Relaxed structures from a DFT study of these cases:
- an O vacancy with added NH near the interface of SiO2 on the polar faces of 4H-SiC
- an O vacancy near the interface of SiO2 on the polar faces of 4H-SiC

They can include metastable forms and reference structures, such as a clean host or a free molecule. Learned potentials proposed many of the starting structures, and made any amorphous part.

A periodic cell (C91H9NO62Si120, charge +2), relaxed in r2SCAN:
283
Lattice="11.0972 0 0 -0.4268 11.089 0 -0.8096 0.6209 25.9901" pbc="T T T"
C 4.054 4.639 0.497
C 4.929 1.634 0.637
C 3.157 7.617 0.618
C 10.842 0.112 0.75
C 7.952 1.04 0.728
C 0.992 5.284 0.734
C 6.149 6.864 0.685
C 8.268 9.03 0.688
C 2.312 10.554 0.746
C 10.006 3.054 0.759
C 7.025 3.889 0.763
C 9.18 6.066 0.801
C 0.178 8.285 0.79
C 5.293 9.816 0.77
C 1.897 2.378 0.962
Si 3.648 2.9 1.218
Si 2.773 5.853 1.21
Si 6.591 2.175 1.344
Si 5.739 5.134 1.289
Si 7.844 7.328 1.339
Si 4.872 8.087 1.327
Si 1.888 8.817 1.34
Si 7.024 10.319 1.264
Si 1.45 0.634 1.376
Si 0.578 3.574 1.408
Si 8.724 4.319 1.378
Si -0.232 6.584 1.421
Si 9.973 9.497 1.369
Si 4.026 11.043 1.356
Si 9.626 1.36 1.486
C 2.753 5.845 3.135
C 6.59 2.153 3.227
C 3.61 2.899 3.176
C 8.729 4.36 3.248
C 5.724 5.114 3.186
C 7.871 7.32 3.22
C 4.873 8.073 3.208
C 1.9 8.804 3.225
C 9.993 9.521 3.248
C 7.028 10.314 3.182
C 4.029 11.037 3.233
C 1.461 0.664 3.274
C 9.597 1.392 3.318
C 0.608 3.616 3.281
C -0.222 6.571 3.271
Si 5.317 3.392 3.841
Si 2.338 4.13 3.832
Si 7.433 5.599 3.85
Si 4.452 6.346 3.83
Si 6.587 8.574 3.832
Si 6.166 0.43 3.858
Si 3.182 1.174 3.86
Si 0.199 1.892 3.925
Si 8.293 2.635 3.886
Si 10.427 4.856 3.895
Si 1.493 7.075 3.854
Si 9.575 7.806 3.88
Si 3.602 9.308 3.863
Si 0.609 10.014 3.882
Si 8.719 10.752 3.894
C 6.165 0.419 5.748
C 5.308 3.384 5.741
C 2.337 4.128 5.737
C 7.438 5.599 5.739
C 4.451 6.347 5.728
C 1.489 7.076 5.744
C 6.587 8.568 5.73
C 3.179 1.175 5.76
C 0.195 1.901 5.796
C 8.292 2.635 5.764
C 10.437 4.854 5.769
C 9.581 7.809 5.761
C 3.604 9.306 5.755
C 0.617 10.031 5.773
C 8.72 10.759 5.773
Si 1.477 0.67 6.407
Si 9.571 1.398 6.389
Si 6.582 2.138 6.378
Si 3.609 2.895 6.391
Si 0.633 3.634 6.387
Si 8.72 4.364 6.375
Si 5.727 5.117 6.363
Si 2.76 5.85 6.387
Si -0.22 6.585 6.375
Si 7.861 7.331 6.363
Si 4.883 8.071 6.373
Si 1.906 8.801 6.392
Si 10.004 9.534 6.4
Si 7.011 10.28 6.395
Si 4.035 11.027 6.393
C 8.726 4.364 8.25
C 5.723 5.117 8.245
C -0.216 6.589 8.249
C 7.859 7.339 8.237
C 1.475 0.677 8.294
C 9.573 1.399 8.26
C 6.577 2.133 8.26
C 3.609 2.892 8.287
C 0.639 3.635 8.263
C 2.756 5.849 8.281
C 4.883 8.071 8.266
C 1.903 8.804 8.28
C 10.007 9.542 8.282
C 7.011 10.286 8.286
C 4.031 11.027 8.287
Si 6.989 3.863 8.844
Si 9.159 6.121 8.834
Si 7.87 0.922 8.923
Si 4.88 1.657 8.946
Si 1.907 2.407 8.933
Si 10.034 3.114 8.859
Si 4.031 4.615 8.925
Si 1.05 5.354 8.92
Si 6.162 6.838 8.896
Si 3.187 7.573 8.924
Si 0.195 8.308 8.909
Si 8.293 9.052 8.91
Si 5.307 9.789 8.928
Si 2.33 10.528 8.923
Si -0.667 11.272 8.916
C 10.047 3.104 10.722
C 6.98 3.857 10.694
C 9.157 6.13 10.682
C 7.874 0.931 10.831
C 1.903 2.42 10.836
C 4.034 4.619 10.83
C 1.048 5.353 10.827
C 6.162 6.839 10.791
C 3.189 7.577 10.828
C 0.189 8.305 10.797
C 8.292 9.054 10.803
C 5.306 9.793 10.83
C 2.323 10.533 10.809
C -0.673 11.284 10.805
C 4.876 1.66 10.872
Si 8.722 4.369 11.117
Si 1.466 0.687 11.424
Si 5.765 5.105 11.405
Si -0.264 6.573 11.415
Si 7.875 7.311 11.405
Si 1.89 8.81 11.435
Si 10.007 9.554 11.413
Si 9.58 1.436 11.47
Si 6.6 2.175 11.466
Si 3.596 2.913 11.515
Si 0.599 3.634 11.474
Si 2.759 5.856 11.471
Si 4.896 8.071 11.48
Si 7.014 10.29 11.456
Si 4.017 11.008 11.493
C 8.741 4.343 12.84
C 1.474 0.687 13.277
C 5.815 5.088 13.282
C -0.288 6.543 13.314
C 7.899 7.278 13.299
C 1.875 8.806 13.306
C 10.014 9.568 13.28
C 7.018 10.288 13.34
C 9.582 1.461 13.442
C 6.617 2.185 13.395
C 0.564 3.636 13.422
C 2.781 5.868 13.374
C 4.917 8.063 13.418
C 4.017 10.988 13.41
C 3.581 2.931 13.472
Si 7.632 5.449 13.82
Si 8.35 2.889 13.904
Si 10.192 4.804 13.875
Si 4.551 6.309 13.944
Si 1.417 7.084 13.919
Si 9.592 7.827 13.873
Si 0.614 10.057 13.907
Si 6.164 0.437 13.983
Si 3.161 1.159 13.977
Si 0.222 1.885 14.013
Si 5.344 3.423 13.983
Si 6.658 8.538 13.986
Si 8.725 10.789 13.951
Si 2.243 4.207 14.064
Si 3.552 9.226 14.052
C 8.712 4.42 15.166
H 1.255 7.159 15.365
O 9.534 7.963 15.501
O 6.051 0.442 15.596
O 2.96 1.042 15.606
O 5.509 3.634 15.612
O 4.791 6.171 15.57
O 6.986 8.579 15.616
O 0.671 10.228 15.55
O 8.731 10.537 15.58
O 0.429 1.675 15.67
O 1.988 4.492 15.677
O 3.322 8.95 15.663
Si 1.534 0.563 16.238
Si 8.483 9.027 16.155
H 8.69 4.463 16.251
Si 5.183 4.922 16.544
H 10.405 1.756 17.131
Si 2.395 5.144 17.116
O 2.437 6.76 17.111
Si 3.079 8.255 17.128
Si 6.223 0.759 17.159
O 7.45 1.8 17.312
O 3.875 4.576 17.428
O 6.275 5.291 17.671
O 8.753 8.986 17.722
O 1.659 0.443 17.837
O 4.888 1.468 17.761
O 4.545 8.187 17.791
O 6.084 10.418 17.879
O 10.011 1.536 17.987
O 2.091 9.123 18.075
O 1.494 4.588 18.343
Si 8.599 2.175 18.387
O 8.732 3.797 18.513
Si 5.577 9.077 18.645
O 8.954 6.506 18.705
Si 1.48 10.347 18.942
Si 8.387 8.008 18.951
O 6.777 8.079 19.064
Si 4.562 2.225 19.16
O 2.995 2.603 19.295
Si 5.884 5.053 19.269
O 5.487 3.498 19.435
Si 8.703 5.099 19.478
O 0.052 10.048 19.631
Si 1.886 3.703 19.655
H 4.836 5.952 19.743
O 8.13 1.496 19.785
O 4.84 9.561 19.986
O 7.235 5.244 20.146
O 0.536 3.01 20.228
O 2.492 10.682 20.183
O 4.969 1.171 20.31
O 9.048 8.608 20.291
O 9.805 4.897 20.644
Si 4.048 10.773 20.673
Si 10.077 9.744 20.79
O 2.445 4.662 20.883
Si 8.648 1.203 21.276
Si -0.527 3.625 21.292
O 9.24 11.027 21.304
O 9.507 2.51 21.742
O 1.066 6.735 21.732
Si 1.655 5.273 22.148
O -0.221 9.093 22.061
O 7.342 0.955 22.226
O 4.505 10.669 22.23
O 0.39 4.276 22.509
Si 0.188 7.694 22.686
Si 5.608 11.529 23.058
O 9.955 6.837 23.154
O 2.484 5.527 23.536
O 5.205 1.572 23.837
O 1.11 7.894 24.044
O 8.789 4.454 24.068
O 4.087 3.708 24.208
O 9.761 2.046 24.311
O 5.074 5.998 24.293
O 3.919 8.182 24.256
O 6.678 8.243 24.275
O 2.349 10.111 24.312
O 8.697 10.384 24.323
O 6.142 10.654 24.302
O -0.015 11.239 24.319
O 2.596 1.6 24.377
Si 9.48 5.893 24.355
Si 3.68 5.185 24.595
Si 4.06 2.211 24.739
H 0.619 6.381 24.751
Si 5.312 7.522 24.806
Si 2.434 8.569 24.76
Si 7.303 9.681 24.823
H 0.444 4.774 24.946
Si 1.48 11.328 24.892
Si 9.622 11.631 24.87
Si 8.768 3.107 25.031
N 0.023 5.672 25.212
O 7.427 2.137 25.317
O 8.586 6.785 25.341
H 6.24 4.495 25.658
H -0.655 8.88 25.684
H 4.456 10.452 25.667

A periodic cell (C91H9NO62Si120, charge +1, net moment 1 μB), relaxed in r2SCAN:
283
Lattice="11.0972 0 0 -0.4268 11.089 0 -0.8096 0.6209 25.9901" pbc="T T T"
C 4.056 4.629 0.499
C 4.93 1.626 0.637
C 3.157 7.609 0.622
C 7.952 1.032 0.733
C 0.992 5.276 0.736
C 6.15 6.855 0.689
C 8.269 9.022 0.691
C 2.312 10.547 0.747
C 10.844 0.103 0.75
C 10.006 3.049 0.759
C 7.025 3.881 0.767
C 9.18 6.057 0.805
C 0.178 8.277 0.792
C 5.294 9.807 0.772
C 1.891 2.372 0.904
Si 3.641 2.888 1.23
Si 2.774 5.843 1.214
Si 6.59 2.166 1.349
Si 5.738 5.124 1.295
Si 7.845 7.319 1.343
Si 4.873 8.079 1.332
Si 1.888 8.811 1.344
Si 7.024 10.311 1.27
Si 1.451 0.634 1.38
Si 0.583 3.561 1.41
Si 8.726 4.309 1.383
Si -0.23 6.575 1.425
Si 9.975 9.49 1.373
Si 4.027 11.035 1.358
Si 9.627 1.352 1.489
C 2.756 5.836 3.137
C 6.591 2.144 3.23
C 3.619 2.892 3.166
C 5.726 5.105 3.19
C 7.874 7.311 3.222
C 4.875 8.065 3.211
C 1.902 8.796 3.227
C 7.03 10.305 3.185
C 4.03 11.029 3.233
C 1.463 0.654 3.264
C 9.6 1.383 3.319
C 0.61 3.607 3.271
C 8.732 4.351 3.251
C -0.219 6.561 3.272
C 9.996 9.513 3.25
Si 5.313 3.381 3.848
Si 2.342 4.117 3.832
Si 4.454 6.337 3.834
Si 6.59 8.565 3.836
Si 6.167 0.422 3.862
Si 3.182 1.168 3.86
Si 0.205 1.883 3.926
Si 8.295 2.626 3.89
Si 10.434 4.843 3.898
Si 7.435 5.589 3.854
Si 1.495 7.067 3.857
Si 9.579 7.798 3.884
Si 3.604 9.301 3.867
Si 0.614 10.013 3.886
Si 8.722 10.744 3.897
C 5.312 3.376 5.743
C 2.341 4.119 5.734
C 7.44 5.59 5.741
C 4.454 6.338 5.73
C 1.491 7.067 5.745
C 6.589 8.56 5.732
C 6.168 0.412 5.75
C 3.182 1.167 5.758
C 0.199 1.892 5.793
C 8.295 2.627 5.766
C 10.439 4.846 5.769
C 9.584 7.801 5.763
C 3.606 9.298 5.757
C 0.619 10.022 5.774
C 8.723 10.75 5.774
Si 1.48 0.662 6.409
Si 9.576 1.39 6.392
Si 6.584 2.132 6.382
Si 3.612 2.886 6.393
Si 0.637 3.624 6.388
Si 8.724 4.356 6.379
Si 5.729 5.106 6.368
Si 2.761 5.839 6.389
Si -0.219 6.575 6.378
Si 7.863 7.322 6.366
Si 4.884 8.063 6.377
Si 1.907 8.793 6.396
Si 10.008 9.526 6.403
Si 7.014 10.273 6.399
Si 4.035 11.021 6.395
C 5.726 5.109 8.247
C -0.214 6.58 8.25
C 7.862 7.33 8.239
C 1.478 0.668 8.294
C 9.576 1.389 8.26
C 6.581 2.125 8.262
C 3.612 2.883 8.287
C 0.643 3.626 8.261
C 8.73 4.355 8.251
C 2.758 5.84 8.282
C 4.886 8.062 8.268
C 1.906 8.794 8.282
C 10.01 9.533 8.283
C 7.014 10.277 8.287
C 4.034 11.018 8.288
Si 6.992 3.856 8.847
Si 9.161 6.113 8.836
Si 7.873 0.916 8.923
Si 4.882 1.65 8.946
Si 1.909 2.399 8.932
Si 10.038 3.105 8.859
Si 4.033 4.607 8.925
Si 1.052 5.345 8.919
Si 6.164 6.83 8.897
Si 3.188 7.564 8.925
Si 0.197 8.3 8.91
Si 8.295 9.044 8.911
Si 5.308 9.782 8.929
Si 2.331 10.521 8.923
Si -0.665 11.264 8.916
C 10.05 3.095 10.718
C 6.984 3.848 10.696
C 9.161 6.12 10.683
C 7.877 0.922 10.832
C 1.907 2.409 10.836
C 4.037 4.61 10.83
C 1.05 5.343 10.827
C 6.166 6.83 10.793
C 3.192 7.568 10.828
C 0.193 8.295 10.798
C 8.295 9.045 10.804
C 5.309 9.783 10.831
C 2.326 10.524 10.809
C -0.669 11.274 10.806
C 4.88 1.65 10.873
Si 8.731 4.355 11.117
Si 1.471 0.675 11.421
Si 5.771 5.093 11.403
Si -0.259 6.562 11.411
Si 7.881 7.3 11.403
Si 1.896 8.799 11.431
Si 10.013 9.543 11.41
Si 9.586 1.426 11.464
Si 6.605 2.164 11.462
Si 3.6 2.901 11.509
Si 0.603 3.622 11.468
Si 2.764 5.844 11.466
Si 4.901 8.06 11.475
Si 7.02 10.279 11.452
Si 4.021 10.998 11.488
C 8.738 4.34 12.84
C 1.476 0.679 13.277
C 5.814 5.081 13.284
C -0.286 6.536 13.313
C 7.9 7.273 13.3
C 1.877 8.797 13.305
C 10.016 9.56 13.279
C 7.021 10.281 13.34
C 9.583 1.455 13.441
C 6.619 2.177 13.395
C 0.564 3.628 13.421
C 2.782 5.86 13.372
C 4.919 8.056 13.418
C 4.02 10.981 13.409
C 3.583 2.922 13.47
Si 7.635 5.439 13.816
Si 8.355 2.88 13.897
Si 10.194 4.795 13.868
Si 4.553 6.3 13.938
Si 1.42 7.074 13.912
Si 9.595 7.817 13.867
Si 0.618 10.046 13.901
Si 8.729 10.781 13.943
Si 6.168 0.428 13.975
Si 3.164 1.149 13.971
Si 0.224 1.876 14.005
Si 5.347 3.413 13.975
Si 6.661 8.529 13.98
Si 3.556 9.218 14.043
Si 2.247 4.196 14.054
C 8.718 4.409 15.165
H 1.26 7.146 15.359
O 9.537 7.954 15.499
O 0.675 10.217 15.549
O 6.055 0.433 15.593
O 2.963 1.035 15.604
O 5.506 3.622 15.61
O 4.787 6.163 15.57
O 6.987 8.572 15.615
O 8.734 10.531 15.578
O 0.428 1.664 15.668
O 1.997 4.479 15.674
O 3.328 8.945 15.662
Si 8.486 9.02 16.145
Si 1.536 0.553 16.228
H 8.698 4.451 16.251
Si 5.184 4.913 16.535
H 10.401 1.734 17.112
Si 2.401 5.135 17.108
O 2.441 6.751 17.114
Si 3.081 8.247 17.12
Si 6.222 0.753 17.151
O 7.448 1.794 17.315
O 3.88 4.57 17.431
O 6.277 5.279 17.666
O 8.755 8.98 17.716
O 1.661 0.432 17.831
O 4.888 1.464 17.757
O 4.545 8.179 17.793
O 6.08 10.415 17.883
O 10.014 1.532 17.977
O 2.094 9.111 18.075
O 1.499 4.581 18.339
Si 8.602 2.166 18.383
O 8.734 3.788 18.519
Si 5.577 9.071 18.642
O 8.955 6.499 18.705
Si 8.39 8.003 18.944
Si 1.484 10.338 18.935
O 6.78 8.074 19.061
Si 4.563 2.218 19.156
O 2.996 2.595 19.297
Si 5.883 5.045 19.261
O 5.487 3.491 19.438
Si 8.701 5.092 19.478
O 0.059 10.04 19.633
Si 1.889 3.699 19.651
H 4.837 5.945 19.737
O 8.139 1.485 19.782
O 4.845 9.55 19.988
O 7.232 5.239 20.142
O 0.536 3.007 20.223
O 2.497 10.675 20.178
O 4.973 1.163 20.304
O 9.052 8.601 20.286
O 9.803 4.891 20.647
Si 4.052 10.765 20.671
Si 10.082 9.733 20.79
O 2.446 4.655 20.881
Si 8.653 1.192 21.276
Si -0.526 3.619 21.29
O 9.245 11.016 21.304
O 9.511 2.5 21.738
O 1.067 6.725 21.734
O -0.22 9.079 22.06
O 7.345 0.946 22.222
Si 1.659 5.264 22.15
O 4.508 10.665 22.228
O 0.394 4.266 22.507
Si 0.19 7.682 22.693
Si 5.611 11.524 23.06
O 9.958 6.824 23.158
O 2.488 5.517 23.535
O 5.209 1.569 23.832
O 1.113 7.882 24.047
O 8.793 4.442 24.066
O 4.086 3.699 24.207
O 9.757 2.035 24.31
O 5.073 5.99 24.294
O 3.92 8.174 24.259
O 6.677 8.236 24.278
O 2.344 10.1 24.311
O 8.697 10.375 24.323
O 6.145 10.646 24.299
O -0.015 11.233 24.319
O 2.604 1.585 24.369
Si 9.484 5.88 24.363
Si 3.681 5.175 24.604
Si 4.062 2.202 24.744
H 0.63 6.353 24.75
Si 5.312 7.513 24.813
Si 2.435 8.561 24.767
Si 7.304 9.673 24.829
Si 1.481 11.319 24.897
Si 9.623 11.623 24.877
Si 8.769 3.098 25.037
H 0.439 4.75 24.962
N 0.027 5.656 25.214
O 7.426 2.129 25.318
O 8.586 6.773 25.343
H 6.241 4.486 25.662
H -0.654 8.873 25.686
H 4.458 10.442 25.669

A periodic cell (C91H9NO62Si120, charge +1, net moment 1 μB), relaxed in r2SCAN:
283
Lattice="11.0972 0 0 -0.4268 11.089 0 -0.8096 0.6209 25.9901" pbc="T T T"
C 1.133 5.845 0.362
C 4.055 4.653 0.51
C 4.923 1.65 0.641
C 3.225 7.699 0.621
C 7.904 0.998 0.742
C 1.894 2.346 0.71
C 6.177 6.869 0.708
C 8.279 9.033 0.714
C 2.33 10.589 0.748
C 10.839 0.126 0.761
C 9.886 2.955 0.765
C 7.022 3.895 0.774
C 9.225 6.048 0.828
C 0.187 8.393 0.818
C 5.309 9.836 0.79
Si 3.617 2.909 1.232
Si 0.496 3.428 1.172
Si 2.852 5.953 1.199
Si 5.743 5.14 1.306
Si 4.915 8.12 1.349
Si 1.925 8.871 1.349
Si 7.021 10.311 1.294
Si 1.458 0.651 1.38
Si 6.578 2.177 1.355
Si 8.716 4.304 1.41
Si 7.868 7.327 1.365
Si 9.961 9.547 1.409
Si 4.04 11.065 1.366
Si 9.569 1.314 1.506
Si -0.245 6.727 1.464
C 3.614 2.917 3.145
C 0.609 3.676 3.091
C 2.77 5.884 3.116
C 1.465 0.692 3.248
C 6.587 2.166 3.236
C 5.731 5.128 3.197
C 7.885 7.331 3.24
C 4.89 8.093 3.224
C 1.913 8.837 3.229
C 7.034 10.323 3.204
C 4.035 11.056 3.24
C 9.586 1.397 3.328
C 8.727 4.365 3.263
C -0.211 6.611 3.283
C 9.995 9.547 3.275
Si 5.304 3.404 3.845
Si 2.332 4.154 3.766
Si 10.442 4.868 3.85
Si 4.464 6.364 3.838
Si 6.169 0.444 3.871
Si 3.183 1.199 3.855
Si 0.202 1.933 3.867
Si 8.288 2.645 3.898
Si 7.438 5.608 3.865
Si 1.511 7.108 3.856
Si 9.578 7.833 3.907
Si 6.598 8.586 3.855
Si 3.616 9.33 3.875
Si 0.618 10.052 3.889
Si 8.72 10.767 3.923
C 5.308 3.397 5.739
C 2.332 4.144 5.69
C 10.448 4.866 5.734
C 7.443 5.611 5.747
C 4.457 6.36 5.73
C 1.496 7.095 5.741
C 6.594 8.58 5.744
C 6.169 0.432 5.757
C 3.183 1.19 5.75
C 0.201 1.932 5.751
C 8.292 2.647 5.768
C 9.586 7.824 5.776
C 3.61 9.321 5.761
C 0.622 10.05 5.774
C 8.724 10.772 5.79
Si 1.479 0.695 6.394
Si 9.58 1.418 6.383
Si 6.582 2.153 6.385
Si 3.605 2.913 6.377
Si 0.639 3.651 6.368
Si 8.732 4.376 6.369
Si 5.73 5.125 6.369
Si 2.761 5.858 6.375
Si -0.213 6.592 6.369
Si 7.865 7.341 6.376
Si 4.886 8.083 6.383
Si 1.909 8.819 6.397
Si 10.012 9.55 6.411
Si 7.014 10.294 6.41
Si 4.036 11.044 6.397
C 0.644 3.644 8.246
C 8.735 4.373 8.242
C 5.727 5.126 8.246
C -0.212 6.594 8.242
C 7.863 7.346 8.244
C 1.475 0.69 8.282
C 9.581 1.409 8.252
C 6.581 2.143 8.261
C 3.609 2.904 8.275
C 2.758 5.854 8.272
C 4.886 8.079 8.27
C 1.906 8.812 8.28
C 10.011 9.55 8.286
C 7.013 10.295 8.293
C 4.032 11.037 8.287
Si 6.995 3.873 8.843
Si 9.164 6.127 8.834
Si 7.875 0.934 8.921
Si 4.88 1.669 8.943
Si 1.908 2.418 8.925
Si 10.041 3.122 8.854
Si 4.032 4.622 8.922
Si 1.053 5.359 8.913
Si 6.164 6.845 8.899
Si 3.188 7.579 8.922
Si 0.197 8.313 8.908
Si 8.296 9.06 8.914
Si 5.306 9.8 8.932
Si 2.328 10.54 8.919
Si -0.664 11.283 8.914
C 10.051 3.107 10.713
C 6.985 3.861 10.692
C 9.162 6.129 10.68
C 7.878 0.934 10.829
C 1.906 2.421 10.831
C 4.037 4.62 10.827
C 1.051 5.353 10.821
C 6.165 6.841 10.792
C 3.191 7.577 10.825
C 0.192 8.305 10.794
C 8.294 9.056 10.804
C 5.307 9.795 10.833
C 2.323 10.536 10.805
C -0.669 11.286 10.803
C 4.878 1.663 10.869
Si 8.732 4.365 11.115
Si 1.47 0.687 11.421
Si 5.77 5.102 11.401
Si -0.258 6.57 11.408
Si 7.881 7.309 11.401
Si 1.894 8.809 11.427
Si 10.012 9.553 11.407
Si 9.586 1.437 11.464
Si 6.605 2.175 11.459
Si 3.598 2.911 11.509
Si 0.603 3.632 11.466
Si 2.763 5.853 11.466
Si 4.899 8.07 11.476
Si 7.019 10.29 11.451
Si 4.018 11.01 11.489
C 8.737 4.345 12.838
C 1.474 0.684 13.277
C 5.813 5.085 13.281
C -0.287 6.54 13.307
C 7.899 7.277 13.295
C 1.876 8.803 13.3
C 10.014 9.565 13.275
C 7.019 10.285 13.338
C 9.582 1.459 13.443
C 6.617 2.182 13.39
C 0.562 3.631 13.42
C 2.781 5.864 13.371
C 4.916 8.06 13.418
C 4.015 10.987 13.41
C 3.58 2.925 13.472
Si 7.634 5.444 13.814
Si 8.353 2.885 13.896
Si 10.194 4.799 13.867
Si 4.552 6.303 13.939
Si 1.418 7.079 13.908
Si 9.595 7.821 13.859
Si 0.615 10.05 13.897
Si 8.727 10.783 13.947
Si 6.166 0.432 13.972
Si 3.159 1.151 13.981
Si 0.223 1.878 14.01
Si 5.345 3.416 13.974
Si 6.66 8.532 13.977
Si 3.552 9.221 14.045
Si 2.244 4.199 14.055
C 8.716 4.413 15.164
H 1.254 7.154 15.355
O 9.54 7.95 15.49
O 0.665 10.21 15.544
O 6.053 0.431 15.586
O 2.95 1.025 15.615
O 5.509 3.62 15.606
O 4.79 6.161 15.569
O 6.988 8.566 15.611
O 8.732 10.522 15.58
O 0.425 1.658 15.672
O 1.989 4.472 15.673
O 3.316 8.94 15.661
Si 8.487 9.008 16.146
Si 1.523 0.538 16.243
H 8.696 4.452 16.25
Si 5.184 4.908 16.535
H 10.393 1.727 17.1
Si 2.396 5.121 17.11
O 2.43 6.736 17.101
Si 3.068 8.231 17.116
Si 6.222 0.723 17.15
O 7.441 1.767 17.328
O 3.878 4.56 17.423
O 6.276 5.265 17.668
O 8.76 8.938 17.714
O 4.882 1.415 17.762
O 4.532 8.157 17.783
O 1.197 11.475 17.847
O 6.092 10.375 17.854
O 10.011 1.491 17.958
O 2.078 9.082 18.078
O 1.503 4.568 18.345
Si 8.603 2.112 18.396
O 8.726 3.732 18.553
Si 5.58 9.039 18.622
O 8.95 6.445 18.705
Si 8.383 7.951 18.933
O 6.771 8.027 19.031
Si 1.466 10.296 18.956
Si 4.555 2.186 19.152
O 2.986 2.559 19.268
Si 5.876 5.018 19.261
O 5.479 3.461 19.419
Si 8.695 5.047 19.499
Si 1.882 3.661 19.647
H 4.826 5.912 19.738
O 0.073 9.963 19.707
O 8.162 1.383 19.779
O 4.86 9.536 19.968
O 7.22 5.207 20.149
O 0.516 2.971 20.183
O 2.504 10.643 20.177
O 4.963 1.145 20.314
O 9.024 8.544 20.282
O 9.787 4.845 20.675
Si 4.059 10.737 20.663
Si 10.072 9.629 20.842
O 2.451 4.576 20.898
Si 8.666 1.114 21.281
Si -0.528 3.561 21.284
O 9.247 10.928 21.353
O 9.52 2.427 21.722
O 1.082 6.637 21.742
O -0.305 8.91 22.12
O 7.346 0.904 22.225
Si 1.653 5.173 22.174
O 4.522 10.616 22.217
O 0.404 4.157 22.501
Si 0.286 7.58 22.778
Si 5.611 11.48 23.058
O -0.858 6.632 23.468
O 2.483 5.436 23.551
O 5.184 1.513 23.826
O 1.313 7.963 23.975
O 8.797 4.367 24.102
O 4.198 3.718 24.249
O 9.693 1.971 24.304
O 5.051 6.028 24.302
O 6.756 8.204 24.312
O 4.041 8.293 24.273
O 2.443 10.201 24.332
O 8.736 10.328 24.346
O 6.163 10.608 24.298
O 0.01 11.248 24.337
O 2.598 1.657 24.367
Si 3.683 5.175 24.612
Si 9.61 5.691 24.593
Si 4.085 2.213 24.743
Si 5.364 7.527 24.83
Si 2.548 8.651 24.753
Si 7.331 9.659 24.845
Si 1.511 11.371 24.897
Si 9.633 11.593 24.888
Si 8.689 3.017 25.03
O 7.348 2.059 25.319
O 8.573 6.67 25.382
H 1.07 2.91 25.604
H 0.405 7.204 25.563
H 6.243 4.507 25.67
H -0.682 8.968 25.715
H 4.489 10.47 25.688
N -0.259 5.301 25.875
